Calculated properties

Q: What does HSE06 ΔSCF on r2SCAN+rVV10 geometries give for a Ga atom (bonded to 3 C, and to O of the surface) of intact adsorbed GaEt3 on bare monoclinic-phase HfO2 (-111) substrate (coverage 0.76 per nm²) (remark: its lab check passed, but had no case like this; its calibration, in a metal, may not carry over)?
A: The Ga 2p3/2 core-level binding energy (CLBE, from the surface's pre-adsorption vacuum level, aligned to one measured peak) is 1121.07 eV.

Task: estimate the DFT (r2SCAN) result for antipolar Pbca-HfO2 with 3.12% of the host cations replaced by scandium and 3.12% by tantalum (stress-free, one quasi-random Hf30ScTaO64 cell) (remark: not checked against measurements).
Answer: min(a_pc, b_pc, c_pc) 5.000 angstrom, intermediate axis length of the pseudocubic unit cell 5.058 angstrom and longest cell edge in the pseudocubic setting 5.224 angstrom

Task: estimate the LAK + Boltzmann transport with a constant mean free path result for AsPd3 (space group I-4) (r2SCAN structure) (remark: the same calculation in r2SCAN missed its lab check; the mean Hall coefficient's sign depends on the scattering that is assumed; so anisotropic that a polycrystal's value can lie far from the mean).
Answer: normal Hall coefficient at 295 K (low field along a, negative for n-type conduction) 0.599 ×10⁻¹⁰ m³/C, ordinary Hall coefficient R_0 in the low-field limit (T = 295 K, H ∥ c, negative for electrons) -6.13 ×10⁻¹⁰ m³/C and directional mean of the ordinary Hall coefficient for ω_cτ ≪ 1 at 295 K (R_H < 0 for electrons) -1.64 ×10⁻¹⁰ m³/C

Task: estimate the rev-vdW-DF2 result for BH2OC(CF3)(CHC(CF3)(O)) adsorbed on Rh(211).
Answer: vibrational zero-point energy change accompanying adsorption -0.23 eV, Bader charge on the adsorbate (net) -0.76 e, change in work function due to adsorption of one adsorbate per 1.78 nm² 0.32 eV and largest harmonic frequency of the adsorbed species 3030 cm^-1

Task: estimate the ωB97M-V//ωB97X-D3(BJ) result for dissociative electron attachment to gas-phase C2H5 yielding CH3CH⁻ + H (parent molecule: ethyl radical) (remark: not checked against measurements).
Answer: thermochemical threshold at 0 K 4.23 eV

Task: estimate the r2SCAN ΔSCF result for an In atom (with a share of the trapped electrons; neighbours O at 2.09, 2.18, 2.23 and 2.28 Å; nearest metal Zn at 2.81 Å; 1.86 Å from the defect) at an O vacancy (charge 0; the missing O was bonded to 2 In and 1 Zn; nearest metals Zn at 1.6 Å, In at 1.9 Å, In at 1.9 Å, Ga at 3.3 Å and Zn at 3.6 Å) in a-InGaZnO4 obtained at a quenching rate of 3 K ps⁻¹ (remark: not checked against measurements; a learned potential made the glass).
Answer: In 3d core-level shift (CLS) from the mean In binding energy in the pristine film -0.06 eV

Q: What does PBEsol (partly with r2SCAN force constants) + T-matrix and Boltzmann transport give for Ir on Ga's site in wurtzite GaN (space group P63mc) (charge +2, no free-carrier scattering, 1e20 defects/cm³) (remark: the same calculation in r2SCAN missed its lab check on dopants that give free carriers; from a small supercell, whose images affect the defect strongly)?
A: The mean phonon-defect scattering rate τ⁻¹ at 1 THz from the mass perturbation V_M alone is 0.17 ns⁻¹, the mean phonon-defect scattering rate τ⁻¹ at 1.5 THz from the mass perturbation V_M alone is 1.1 ns⁻¹, the mean phonon-defect scattering rate τ⁻¹ at 2 THz from the mass perturbation V_M alone is 5.3 ns⁻¹, the mean phonon-defect scattering rate τ⁻¹ at 3 THz from the mass perturbation V_M alone is 110 ns⁻¹, the mean phonon-defect scattering rate τ⁻¹ at 4 THz from the mass perturbation V_M alone is 61 ns⁻¹ and the mean phonon-defect scattering rate τ⁻¹ at 6 THz from the mass perturbation V_M alone is 31 ns⁻¹.

Q: What does RPBE on rescaled r2SCAN geometries give for the H–vacancy complex in W (space group Im-3m) (H next to 5 W)?
A: The interstitial H–vacancy binding energy without zero-point correction (positive = attractive) is 1.20 eV.